| Crystal | Space group | Case | Theory | Remark | Result |
|---|---|---|---|---|---|
| Mg2CdZnO4 | Cm | neutral Mg vacancy (site 2 of 2), 32-atom cell | DFT (r2SCAN) | - | net spin magnetic moment per cell 1.989 μB; largest local magnetic moment (spin contribution) 0.479 μB |
| rhombohedral Sc2InAl2N5 | #166 | Zr on the Sc site, with 25% zirconium | DFT-PBEsol | doubtful | net spin magnetic moment per cell 0.225 μB; largest local magnetic moment (spin contribution) 0.068 μB |
| WMoSe4 | P-6m2 | neutral Se-on-W antisite, 24-atom cell | DFT-PBE | - | net spin magnetic moment per cell 0.000 μB; largest local magnetic moment (spin contribution) 0.000 μB |
| monoclinic BaC2N2S2 | #15 | neutral vacant C site, 28-atom host supercell | DFT (r2SCAN) | - | net spin magnetic moment per cell 2 μB |